DFT results

Formula  Symmetry  Case  Method  Remark  Result
Ga4CdO7  C2/c  neutral Ga vacancy (V(Ga)) (site 2 of 2), pure-element reservoirs, 24-atom supercell  r2SCAN+D3(BJ)-ATM  -  defect formation energy 10.1 eV
CrIrTlO6  P312  neutral Cu interstitial (Cu(i)), pure-element reservoirs, 27-atom supercell  r²SCAN  doubtful  defect formation energy -0.3 eV
Al3NiPt2  P-4m2  substitutional Zn on the Pt site (Zn(Pt)), substituted fraction x = 1/8  r2SCAN+rVV10  -  density of states within about 0.4 eV of the Fermi energy 0.496 states/eV per atom
Nb3WS8  Cm  neutral S vacancy (site 7 of 8), 36-atom cell  r2SCAN+rVV10  -  density of states within about 0.4 eV of the Fermi energy 0.495 states/eV per atom
Cr2FeKO8  C2/m  neutral native Cr interstitial (Cr(i)), pure-element reservoirs, 36-atom supercell  PBEsol  not the ground state  defect formation energy -0.9 eV
ordered Mg0.5Cd0.125Zn0.375O  P3m1  neutral Cu interstitial (Cu(i)), pure-element reservoirs, 48-atom supercell  r2SCAN+D3(BJ)  -  defect formation energy 2.6 eV
Sc3PdGa5  P-62m  -  PBEsol+DMFT  -  largest screened d-shell local moment in the paramagnetic phase 0.012 Bohr magnetons; max. instantaneous d moment 0.771 Bohr magnetons
Sn5GeSe12  C2  -  PBEsol  -  average distance d_avg from Ge to the 4 nearest atoms 2.381 Å; average distance d_avg from Sn to the 4 nearest atoms 2.548 Å